Within r2SCAN+rVV10, the reaction Si-CH3 + NH3 → Si-NH2 + CH4 of one molecule with one Si-CH3 bond in Si$_{27}$C$_{18}$O$_{45}$H$_{54}$ model of porous organosilicate glass (SiCOH) with two methyls for every three silicon atoms (at one 1.84 Å bond picked as typical, with the attacked Si bonded to 3 O and 1 C, and the leaving C to 3 H and 1 Si at angles of 109°, 111° and 112° to the bond, in the product) (remark: the glass is a bond-switching model) is found to have a distance between the attacked Si and the N of the molecule of 1.70 Å.